compound & space group & functional & remark & enthalpy of formation [eV/atom] & measured \\
\hline
NaGeSb & P3m1 & SCAN & - & -0.21 & - \\
RbLiWO$_{4}$ & I-4 & LDA & - & -2.50 & - \\
PdCu3 & Pmm2 & revTPSS & doubtful: it includes the strain energy of another functional's geometry & -0.05 & - \\
CsHgInF$_{6}$ & P312 & MS-B86bl & - & -2.11 & - \\
YNiCuSi2 & I-4m2 & HSE06 & - & -0.76 & - \\
BeZn4Te5 & I-4m2 & PET-MAD-S 1.6 (machine-learned potential) & - & -0.56 & - \\
Be$_{2}$Al$_{2}$Si$_{2}$P$_{5}$N & P1 & r2SCAN & - & -0.51 & - \\
KNaCa2Cl2Br4 & Amm2 & HSE06 & - & -2.19 & - \\
MoTaC2 & P3m1 & MS1 & - & 0.12 & - \\
Rb2O & P42/mnm & PBEsol & - & -0.95 & Rb2O (Fm-3m): formation enthalpy -78.9 kcal/mol (marked doubtful in source) \\
HfTaCd & P4/nmm & MACE-MPA-0 (machine-learned potential) & doubtful: it relaxed to a cell whose proportions differ from the given one's by over 8% & 0.00 & - \\
ordered Hf$_{0.5}$Zr$_{0.5}$Au & P4mm & r2SCAN+SOC & - & -0.62 & - \\